Relaxed structures from a DFT study of these cases:
- B on Si's site with added H near the interface of Si3N4 on Si(001)
- B on Si's site near the interface of Si3N4 on Si(001)

They can include metastable forms and reference structures, such as a clean host or a free molecule. Learned potentials proposed many of the starting structures, and made any amorphous part.

A periodic cell (BH19N72Si162), relaxed in HSE06:
254
Lattice="11.5491 0 0 0 11.5491 0 0.5542 0.4135 28.1478" pbc="T T T"
N 6.852 3.526 0.024
Si 6.565 8.943 0.037
N 11.398 5.017 0.088
N 6.555 10.63 0.125
H 0.048 6.001 0.218
N 4.034 3.955 0.449
N 4.157 0.242 0.569
Si 9.701 0.438 0.824
Si 9.925 4.534 0.97
Si 9.716 8.451 0.975
Si 2.478 3.482 1.131
Si 5.631 3.801 1.203
Si 2.553 11.534 1.236
Si 2.827 7.726 1.34
Si 5.641 11.41 1.405
Si 5.219 7.827 1.553
Si 9.967 2.355 2.22
Si 2.128 5.664 2.341
Si 9.769 6.366 2.371
Si 5.888 5.799 2.508
Si 9.626 10.184 2.495
Si 5.99 1.915 2.567
Si 2.175 9.642 2.577
Si 2.275 1.819 2.694
Si 5.717 9.674 2.929
Si 8.035 2.149 3.719
Si 0.187 6.041 3.696
Si 0.209 2.137 3.782
Si 7.878 6.031 3.773
Si 0.106 9.865 3.766
Si 3.97 5.761 3.884
Si 4.151 1.924 4.05
Si 7.823 9.827 3.961
Si 3.846 9.723 4.224
Si 0.196 4.094 5.103
Si 7.937 4.06 5.116
Si 0.174 7.905 5.144
Si 0.179 0.209 5.182
Si 7.902 0.256 5.219
Si 7.858 7.863 5.246
Si 4.058 3.917 5.299
Si 3.958 7.684 5.319
Si 4.014 0.114 5.487
Si 9.845 4.033 6.505
Si 9.825 0.159 6.583
Si 2.075 4.012 6.559
Si 6.031 4.014 6.559
Si 2.031 7.821 6.615
Si 5.939 7.814 6.606
Si 9.816 7.829 6.559
Si 2.023 0.184 6.68
Si 6.023 0.172 6.675
Si 9.84 2.124 7.9
Si 9.826 5.906 7.939
Si 9.823 9.752 7.937
Si 2.058 2.131 7.979
Si 5.995 2.127 7.974
Si 2.069 5.904 7.964
Si 5.983 5.905 7.968
Si 2.081 9.749 7.966
Si 5.986 9.743 7.965
Si 4.027 2.124 9.288
Si 7.94 2.122 9.292
Si 11.708 2.12 9.341
Si 4.025 5.921 9.295
Si 7.906 5.892 9.324
Si 11.726 5.893 9.342
Si 7.905 9.73 9.323
Si 11.731 9.723 9.341
Si 4.034 9.753 9.296
Si 4.038 0.159 10.592
Si 7.922 0.176 10.592
Si 11.741 11.698 10.623
Si 4.019 4.025 10.688
Si 7.895 3.992 10.733
Si 11.737 4.015 10.747
Si 4.042 7.825 10.686
Si 7.92 7.798 10.694
Si 11.747 7.793 10.729
Si 5.98 0.192 11.908
Si 5.983 7.777 12.037
Si 2.128 11.718 11.958
Si 9.825 11.672 11.964
Si 2.134 4.022 12.105
Si 5.921 3.957 12.07
Si 9.822 4.035 12.1
Si 2.137 7.804 12.099
Si 9.822 7.796 12.093
Si 6.103 9.812 13.2
Si 9.814 2.033 13.306
Si 2.119 9.818 13.323
Si 2.137 2.045 13.383
Si 5.803 2 13.417
Si 9.857 9.774 13.356
Si 5.976 5.852 13.467
Si 2.176 5.899 13.561
Si 9.83 5.923 13.551
Si 4.176 9.869 14.443
Si 7.836 1.973 14.54
Si 11.738 2.032 14.653
Si 7.931 9.731 14.682
Si 11.759 9.866 14.729
Si 7.861 5.818 14.897
Si 11.781 5.978 14.928
Si 3.892 1.938 14.969
Si 4.142 5.823 14.96
Si 4.352 8.045 15.8
Si 7.832 11.7 15.959
Si 7.867 3.708 16.065
Si 11.695 3.885 16.064
Si 7.898 7.842 16.125
Si 11.672 11.777 16.144
Si 0.384 8.032 16.187
Si 3.929 11.361 16.237
Si 4.056 3.856 16.459
Si 2.593 8.711 17.076
H 9.671 9.771 17.205
N 2.62 10.518 17.2
Si 9.67 0.655 17.335
Si 9.793 3.149 17.282
Si 9.852 8.277 17.321
Si 6.033 8.47 17.429
Si 5.991 11.622 17.415
Si 6.158 3.198 17.634
Si 1.918 3.746 17.574
B 1.501 11.409 17.63
H 2.01 2.333 18.037
N 6.147 10.055 18.182
N 6.217 1.526 18.448
N 2.945 7.615 18.427
H 6.411 6.536 18.695
N 5.774 7.327 18.707
H 11.782 7.5 18.74
N 9.761 4.026 18.841
N 6.615 4.321 18.938
H 6.878 10.006 18.904
N 1.294 4.693 18.958
N 1.217 11.71 19.004
N 3.991 5.197 19.427
Si 4.26 6.919 19.368
Si 1.529 7.635 19.401
Si 9.804 11.07 19.478
Si 8.199 4.063 19.666
Si 11.309 4.24 19.691
Si 9.769 8.627 19.659
N 11.053 9.811 19.661
N 8.61 9.941 20.067
Si 1.048 10.377 20.148
Si 6.367 1.705 20.205
Si 5.318 4.331 20.173
Si 2.42 5.116 20.247
Si 0.454 1.134 20.323
N 1.971 9.036 20.356
N 10.338 0.73 20.506
N 11.941 2.815 20.506
N 7.789 2.621 20.609
N 5.067 2.734 20.7
N 1.767 6.623 20.727
H 9.712 1.487 20.752
N 9.232 7.701 21.022
H 3.892 10.411 20.976
N 8.394 5.03 21.089
N 10.984 5.045 21.223
N 4.213 7.274 21.161
H 6.022 8.643 21.153
N 1.219 11.539 21.448
N 5.964 0.584 21.501
Si 2.672 7.945 21.48
N 5.747 5.132 21.642
H 6.514 5.788 21.58
Si 8.276 9.164 21.614
Si 9.605 6.114 21.691
N 3.01 4.512 21.774
N 6.556 9.23 21.792
Si 11.237 3.456 21.961
Si 8.28 3.579 21.991
N 3.936 10.497 21.991
Si 4.876 1.817 22.163
Si 4.271 5.789 22.181
Si 5.668 10.612 22.329
N 3.169 1.645 22.375
N 9.772 2.784 22.365
Si 2.608 11.554 22.472
H 11.54 8.882 22.573
Si 2.501 3.19 22.785
H 11.096 11.493 22.864
N 11.296 8.009 23.024
N 0.819 3.064 23.143
N 2.391 8.227 23.075
N 8.946 9.524 23.224
N 9.325 6.389 23.43
N 7.99 3.8 23.703
N 5.439 2.042 23.819
Si 9.813 8.077 23.827
N 8.229 0.949 23.87
Si 9.114 2.417 23.895
N 4.221 5.998 23.896
Si 1.117 7.492 23.883
N 10.896 11.485 23.864
N 1.385 5.851 24.046
N 6.056 10.845 24.03
N 2.175 10.909 24.04
Si 9.224 11.069 24.184
N 3.071 3.573 24.338
H 4.436 7.934 24.27
Si 2.682 9.286 24.389
Si 6.593 0.9 24.462
H 0.61 5.342 24.46
Si 8.4 5.311 24.481
Si 2.831 5.248 24.726
N 4.308 8.829 24.731
Si 12.008 2.789 24.789
N 7.054 6.294 24.882
Si 0.775 11.562 24.864
N 10.306 2.546 25.033
Si 4.443 2.811 25.049
Si 5.492 5.659 25
N 1.392 8.45 25.319
Si 5.569 9.781 25.307
N 1.261 1.532 25.556
N 10.095 8.406 25.551
N 11.963 4.136 25.849
N 5.214 4.158 25.762
N 8.785 10.833 25.856
N 9.114 4.872 26.015
N 6.58 1.032 26.203
Si 10.336 3.737 26.23
N 11.849 10.725 26.213
N 3.912 1.746 26.302
N 6.987 8.835 26.29
Si 11.655 9.041 26.275
Si 6.779 7.069 26.44
Si 8.818 9.226 26.356
N 2.812 5.365 26.47
N 4.767 10.592 26.542
N 5.199 6.524 26.553
Si 2.295 1.736 26.945
Si 5.034 0.656 26.996
H 4.064 10.051 27.024
Si 8 11.935 27.039
Si 1.418 4.593 27.134
Si 4.437 5.075 27.052
H 10.323 3.24 27.609
Si 8.58 5.07 27.677
N 7.794 6.575 27.689
N 9.047 1.312 27.905
N 2.058 3.207 27.926
Si 11.996 11.062 27.88
N 2.029 11.902 28.006
H 7.742 2.973 28.118
H 8.39 7.305 28.066
H 3.007 8.32 28.057
N 8.846 8.992 28.064
N 11.614 9.22 28.051

A periodic cell (BH19N72Si162), relaxed in HSE06:
254
Lattice="11.5491 0 0 0 11.5491 0 0.5542 0.4135 28.1478" pbc="T T T"
N 6.865 3.531 0.035
Si 6.552 8.944 0.029
N 11.409 5.01 0.11
N 6.542 10.631 0.116
H 0.09 5.984 0.259
N 4.042 3.943 0.464
N 4.152 0.226 0.57
Si 9.704 0.45 0.801
Si 9.922 4.551 0.982
Si 9.711 8.47 0.962
Si 2.489 3.463 1.143
Si 5.642 3.801 1.213
Si 2.547 11.521 1.235
Si 2.824 7.723 1.35
Si 5.639 11.411 1.406
Si 5.215 7.831 1.557
Si 9.964 2.363 2.217
Si 2.133 5.658 2.349
Si 9.775 6.389 2.373
Si 5.892 5.805 2.512
Si 9.634 10.202 2.485
Si 5.991 1.914 2.573
Si 2.176 9.642 2.585
Si 2.274 1.806 2.705
Si 5.721 9.679 2.931
Si 8.037 2.157 3.725
Si 0.191 6.053 3.7
Si 0.205 2.146 3.785
Si 7.882 6.048 3.774
Si 0.107 9.882 3.768
Si 3.974 5.77 3.89
Si 7.83 9.847 3.956
Si 4.152 1.928 4.059
Si 3.851 9.736 4.228
Si 0.192 4.106 5.107
Si 7.939 4.075 5.117
Si 0.18 7.925 5.14
Si 0.174 0.223 5.195
Si 7.903 0.268 5.229
Si 7.863 7.883 5.243
Si 4.059 3.926 5.305
Si 3.962 7.697 5.32
Si 4.017 0.123 5.502
Si 9.841 4.054 6.514
Si 9.82 0.178 6.604
Si 2.073 4.029 6.563
Si 6.033 4.03 6.564
Si 2.033 7.844 6.614
Si 5.943 7.834 6.604
Si 9.824 7.857 6.551
Si 2.022 0.201 6.692
Si 6.026 0.184 6.692
Si 9.827 2.15 7.918
Si 9.835 5.944 7.93
Si 5.994 2.148 7.986
Si 2.051 2.153 7.989
Si 2.069 5.929 7.96
Si 5.989 5.928 7.968
Si 2.081 9.764 7.976
Si 5.988 9.751 7.979
Si 9.822 9.764 7.952
Si 4.023 2.155 9.297
Si 7.928 2.153 9.321
Si 7.92 5.943 9.311
Si 11.728 5.927 9.34
Si 4.024 5.952 9.287
Si 7.904 9.732 9.343
Si 4.034 9.769 9.307
Si 11.701 2.15 9.353
Si 11.732 9.741 9.354
Si 4.034 0.182 10.592
Si 7.916 0.181 10.597
Si 11.733 0.173 10.626
Si 4.016 4.069 10.687
Si 7.916 4.069 10.723
Si 11.735 4.059 10.749
Si 4.032 7.84 10.702
Si 7.908 7.808 10.742
Si 11.745 7.811 10.749
Si 5.974 0.22 11.909
Si 2.122 0.202 11.954
Si 5.943 4.1 12.036
Si 9.818 11.669 11.968
Si 2.129 4.076 12.107
Si 9.829 4.062 12.114
Si 2.134 7.823 12.124
Si 5.949 7.804 12.087
Si 9.827 7.785 12.127
Si 6.038 9.848 13.237
Si 9.854 2.041 13.288
Si 5.936 2.135 13.283
Si 2.087 9.852 13.323
Si 2.169 2.094 13.358
Si 9.838 9.769 13.37
Si 2.15 5.928 13.614
Si 5.886 5.91 13.581
Si 9.823 5.914 13.612
Si 7.888 2.015 14.529
Si 4.101 9.961 14.499
Si 11.771 1.99 14.634
Si 4.084 2.218 14.745
Si 7.894 9.732 14.677
Si 11.745 9.813 14.746
Si 7.824 5.839 14.929
Si 11.781 5.925 15.014
Si 4.015 5.922 15.149
Si 7.911 11.714 15.923
Si 4.228 0.251 15.963
Si 4.093 8.249 16.003
Si 7.871 3.73 16.082
Si 11.717 3.774 16.107
Si 7.776 7.866 16.147
Si 11.763 11.727 16.124
Si 11.837 8.001 16.253
Si 3.984 3.752 16.596
H 2.899 0.365 16.727
H 9.61 9.811 17.145
Si 9.735 0.667 17.291
Si 9.797 3.136 17.291
Si 9.739 8.319 17.315
Si 2.307 8.818 17.403
Si 6.106 11.694 17.394
Si 5.909 8.538 17.464
Si 6.173 3.203 17.646
Si 1.755 3.169 17.749
B 1.605 11.74 17.663
N 6.106 10.133 18.181
N 1.967 10.402 18.258
N 1.478 1.488 18.481
N 6.291 1.546 18.459
N 2.781 7.529 18.524
N 5.652 7.392 18.741
H 6.375 6.685 18.818
H 11.599 7.204 18.845
N 9.8 3.985 18.874
N 6.65 4.328 18.938
N 1.344 4.439 18.94
H 6.83 10.08 18.907
N 4.015 5.124 19.407
Si 4.166 6.864 19.396
Si 9.893 11.142 19.427
Si 1.362 7.371 19.499
N 11.096 9.878 19.496
Si 9.796 8.706 19.628
Si 8.224 4.061 19.674
Si 11.326 4.22 19.761
Si 1.206 10.177 19.829
Si 0.714 1.326 20.094
N 8.703 10.055 20.113
Si 6.409 1.698 20.219
Si 5.361 4.311 20.171
Si 2.473 4.896 20.229
N 10.605 0.833 20.306
H 9.992 1.611 20.519
N 1.637 8.746 20.534
N 7.814 2.627 20.625
N 5.094 2.714 20.691
N 0.467 2.895 20.667
N 1.741 6.341 20.758
H 3.98 10.265 20.893
N 1.542 11.531 20.877
N 9.276 7.756 20.997
N 8.39 5.048 21.086
H 6.105 8.668 21.065
N 4.142 7.18 21.175
N 10.95 5.061 21.264
N 5.982 0.574 21.505
Si 2.562 7.723 21.514
N 5.77 5.111 21.646
H 6.514 5.791 21.588
Si 8.329 9.211 21.606
Si 9.593 6.147 21.686
N 3.078 4.388 21.79
N 6.605 9.229 21.75
N 3.979 10.418 21.901
Si 11.236 3.488 22.049
Si 8.291 3.595 22
Si 4.876 1.803 22.152
Si 4.274 5.709 22.196
Si 5.691 10.588 22.298
Si 2.641 11.487 22.253
N 3.164 1.589 22.36
N 9.771 2.782 22.387
H 11.585 8.749 22.479
Si 2.496 3.121 22.822
H 11.016 11.574 22.811
N 11.298 7.958 23.042
N 2.397 8.082 23.103
N 0.816 3.056 23.217
N 8.961 9.541 23.228
N 9.281 6.416 23.419
N 7.987 3.811 23.711
N 5.434 2.033 23.812
Si 9.81 8.085 23.823
N 2.092 10.849 23.822
N 10.883 11.529 23.819
N 8.218 0.947 23.867
Si 9.1 2.418 23.909
N 4.216 5.947 23.904
Si 1.097 7.43 23.931
N 6.049 10.826 24.006
N 1.36 5.791 24.099
H 4.422 7.929 24.243
Si 9.222 11.081 24.181
Si 2.656 9.254 24.307
Si 6.582 0.883 24.446
N 3.077 3.53 24.363
H 0.605 5.275 24.538
Si 8.387 5.326 24.482
Si 2.829 5.202 24.744
N 4.289 8.832 24.687
Si 11.987 2.753 24.84
Si 0.79 11.547 24.78
N 7.037 6.294 24.89
Si 5.486 5.64 25.012
N 10.279 2.526 25.069
Si 4.457 2.792 25.062
N 1.392 8.443 25.315
Si 5.55 9.772 25.286
N 1.288 1.491 25.537
N 10.091 8.404 25.546
N 5.224 4.139 25.782
N 11.947 4.088 25.908
N 8.796 10.834 25.855
N 9.114 4.893 26.014
N 6.571 1.008 26.189
N 11.88 10.721 26.15
N 3.921 1.725 26.309
Si 10.306 3.73 26.253
N 6.976 8.835 26.283
Si 11.653 9.045 26.253
Si 6.762 7.069 26.443
Si 8.812 9.224 26.351
N 2.812 5.334 26.486
N 4.75 10.574 26.527
N 5.185 6.515 26.561
Si 2.306 1.715 26.941
Si 5.035 0.63 26.998
H 4.029 10.038 26.988
Si 7.994 11.933 27.032
Si 4.438 5.058 27.066
Si 1.42 4.569 27.164
H 10.245 3.248 27.634
Si 8.581 5.086 27.681
N 7.78 6.582 27.694
Si 11.991 11.076 27.827
N 9.026 1.316 27.907
N 2.068 3.18 27.941
N 11.594 9.251 28.02
N 2.03 11.884 28
H 7.759 2.979 28.127
H 8.373 7.315 28.069
H 2.996 8.322 28.069
N 8.835 8.996 28.059

A periodic cell (BH19N72Si162, charge -1, net moment 1 μB), relaxed in HSE06:
254
Lattice="11.5491 0 0 0 11.5491 0 0.5542 0.4135 28.1478" pbc="T T T"
N 6.862 3.523 0.034
Si 6.568 8.937 0.03
N 11.407 5.002 0.097
N 6.567 10.624 0.132
H 0.066 5.985 0.22
N 4.04 3.939 0.462
N 4.164 0.233 0.577
Si 9.711 0.44 0.811
Si 9.928 4.537 0.975
Si 9.717 8.456 0.973
Si 2.484 3.465 1.135
Si 5.638 3.796 1.209
Si 2.558 11.523 1.236
Si 2.829 7.723 1.339
Si 5.65 11.405 1.408
Si 5.221 7.83 1.552
Si 9.97 2.357 2.215
Si 2.132 5.66 2.337
Si 9.776 6.375 2.37
Si 5.891 5.802 2.506
Si 9.631 10.193 2.487
Si 5.995 1.912 2.569
Si 2.179 9.64 2.577
Si 2.275 1.81 2.697
Si 5.72 9.675 2.931
Si 8.04 2.159 3.716
Si 0.193 6.053 3.693
Si 0.209 2.148 3.779
Si 7.881 6.044 3.767
Si 0.11 9.881 3.759
Si 3.971 5.771 3.881
Si 4.153 1.932 4.048
Si 7.828 9.843 3.954
Si 3.847 9.734 4.223
Si 0.195 4.108 5.099
Si 7.938 4.074 5.109
Si 0.181 7.925 5.132
Si 0.178 0.224 5.179
Si 7.903 0.27 5.216
Si 7.862 7.881 5.237
Si 4.056 3.928 5.294
Si 3.961 7.697 5.314
Si 4.012 0.126 5.486
Si 6.03 4.03 6.549
Si 9.842 4.057 6.502
Si 9.823 7.861 6.542
Si 9.824 0.183 6.581
Si 2.073 4.032 6.555
Si 2.032 7.847 6.608
Si 5.943 7.838 6.595
Si 2.021 0.205 6.678
Si 6.022 0.189 6.669
Si 9.83 2.15 7.898
Si 5.985 5.927 7.949
Si 9.832 5.946 7.917
Si 9.824 9.778 7.931
Si 5.988 2.146 7.965
Si 2.05 2.154 7.976
Si 2.068 5.932 7.953
Si 2.08 9.773 7.963
Si 5.986 9.764 7.96
Si 7.926 2.147 9.29
Si 4.022 2.154 9.28
Si 11.698 2.153 9.337
Si 7.913 5.941 9.291
Si 11.723 5.933 9.328
Si 4.027 5.957 9.274
Si 4.034 9.783 9.29
Si 7.905 9.76 9.315
Si 11.729 9.756 9.339
Si 4.032 0.19 10.587
Si 7.911 0.198 10.596
Si 11.73 0.184 10.621
Si 4.023 4.067 10.664
Si 7.91 4.051 10.688
Si 11.731 4.059 10.731
Si 7.902 7.832 10.683
Si 11.739 7.827 10.725
Si 4.038 7.854 10.676
Si 5.967 0.234 11.913
Si 2.119 0.212 11.952
Si 5.95 4.076 12.013
Si 5.968 7.846 12.042
Si 9.816 11.686 11.969
Si 9.814 4.047 12.081
Si 2.134 4.08 12.074
Si 2.135 7.843 12.088
Si 9.798 7.802 12.073
Si 6.025 9.868 13.245
Si 2.173 2.114 13.348
Si 5.907 2.132 13.314
Si 9.855 2.052 13.307
Si 9.803 9.767 13.34
Si 2.083 9.856 13.312
Si 5.945 5.935 13.477
Si 9.788 5.923 13.527
Si 2.159 5.943 13.554
Si 7.877 2.005 14.541
Si 4.085 10.022 14.512
Si 11.794 2.02 14.648
Si 7.883 9.763 14.69
Si 11.711 9.785 14.693
Si 4.04 2.228 14.799
Si 7.83 5.852 14.899
Si 11.734 5.931 14.881
Si 4.108 5.991 14.988
Si 4.152 8.224 15.916
Si 4.107 0.257 16.035
Si 7.899 11.733 15.976
Si 7.885 3.737 16.069
Si 11.709 3.867 16.062
Si 7.792 7.875 16.134
Si 11.694 11.698 16.052
Si 11.821 7.927 16.161
Si 4.079 4.003 16.448
H 9.658 9.764 17.146
Si 9.81 3.14 17.283
Si 9.765 8.269 17.308
Si 2.327 8.576 17.279
Si 9.749 0.653 17.359
Si 5.911 8.534 17.44
Si 6.036 11.704 17.385
Si 6.171 3.247 17.638
Si 1.945 3.74 17.564
B 1.262 11.311 17.696
H 2.116 2.319 17.961
N 1.926 10.076 18.067
N 6.084 10.131 18.157
N 6.24 1.573 18.448
N 2.774 7.413 18.501
N 5.643 7.372 18.701
N 9.767 4.006 18.85
H 6.379 6.682 18.8
N 0.813 0.411 18.864
H 11.636 7.321 18.884
H 6.82 10.076 18.874
N 6.63 4.333 18.963
N 1.301 4.61 18.988
Si 4.169 6.852 19.389
N 3.99 5.121 19.456
Si 1.394 7.471 19.549
Si 9.857 11.07 19.546
Si 9.787 8.634 19.633
N 11.057 9.799 19.596
Si 8.211 4.054 19.683
Si 11.307 4.182 19.721
Si 1.189 10.312 19.756
N 8.62 9.933 20.067
Si 6.386 1.695 20.216
Si 5.335 4.301 20.199
Si 2.425 5.004 20.289
Si 0.422 1.079 20.355
N 1.772 8.875 20.489
N 7.795 2.618 20.633
N 11.897 2.772 20.562
N 10.339 0.613 20.735
N 5.08 2.703 20.719
N 1.739 6.462 20.845
H 9.715 1.365 20.999
N 9.266 7.694 21.015
H 3.924 10.248 20.985
N 8.392 5.027 21.104
H 6.052 8.619 21.145
N 10.969 5.014 21.242
N 4.17 7.206 21.176
N 1.442 11.461 21.175
N 5.984 0.556 21.508
Si 2.614 7.851 21.525
H 6.506 5.779 21.6
Si 8.306 9.15 21.6
N 5.758 5.102 21.67
Si 9.614 6.106 21.693
N 3.044 4.415 21.811
N 6.584 9.19 21.799
Si 11.23 3.439 21.994
Si 8.273 3.581 22.013
N 3.98 10.414 21.989
Si 4.884 1.781 22.174
Si 4.265 5.735 22.198
Si 5.696 10.574 22.322
N 3.189 1.58 22.419
N 9.759 2.79 22.409
Si 2.636 11.472 22.387
H 11.584 8.764 22.462
Si 2.507 3.114 22.821
H 11.05 11.482 22.837
N 11.319 7.98 23.045
N 2.43 8.134 23.134
N 0.817 3.021 23.173
N 8.959 9.515 23.226
N 9.319 6.387 23.434
N 7.974 3.798 23.731
N 5.454 2.025 23.83
Si 9.828 8.072 23.819
N 10.905 11.483 23.848
N 8.231 0.935 23.881
Si 9.098 2.413 23.924
N 4.222 5.953 23.913
Si 1.122 7.45 23.919
N 6.065 10.82 24.032
N 2.16 10.857 23.982
N 1.376 5.806 24.082
Si 9.235 11.058 24.178
H 4.445 7.921 24.281
N 3.07 3.531 24.371
Si 2.685 9.249 24.389
Si 6.597 0.877 24.463
H 0.604 5.291 24.485
Si 8.402 5.313 24.487
Si 2.831 5.208 24.738
Si 11.995 2.749 24.812
N 4.313 8.805 24.76
Si 0.793 11.53 24.831
N 7.051 6.285 24.896
Si 5.496 5.633 25.011
N 10.29 2.519 25.069
Si 4.457 2.786 25.06
N 1.401 8.418 25.349
Si 5.574 9.766 25.31
N 1.271 1.495 25.557
N 10.101 8.389 25.553
N 5.225 4.133 25.782
N 11.961 4.094 25.876
N 8.799 10.821 25.858
N 9.123 4.875 26.024
N 6.585 1.01 26.207
Si 10.329 3.725 26.247
N 11.864 10.707 26.195
N 3.922 1.722 26.313
N 6.992 8.824 26.298
Si 11.659 9.026 26.274
Si 6.775 7.058 26.448
Si 8.826 9.213 26.353
N 2.817 5.338 26.485
N 5.201 6.503 26.569
N 4.781 10.572 26.557
Si 2.303 1.713 26.942
Si 5.044 0.636 27.003
H 4.053 10.04 27.01
Si 8.009 11.923 27.037
Si 1.423 4.568 27.145
Si 4.441 5.053 27.061
H 10.299 3.248 27.634
Si 8.585 5.071 27.682
N 7.791 6.571 27.703
N 9.046 1.31 27.906
N 2.064 3.182 27.936
Si 12.001 11.056 27.86
N 2.037 11.883 28.008
H 7.75 2.969 28.122
H 8.392 7.304 28.067
H 3.006 8.321 28.058
N 8.849 8.984 28.064
N 11.613 9.224 28.051
